Simulation summary

| Formula | Symmetry | System | Theory | Result |
|---|---|---|---|---|
| LaLuGeI₂ | - | 2D slab | DFT (PBE) | calculated smallest direct gap 0.579 eV |
| ZrMoS4 | P-6m2 | -2.4% biaxial strain in the (0001) plane, other dimensions held | DFT-LDA | calculated band gap 0.00 eV |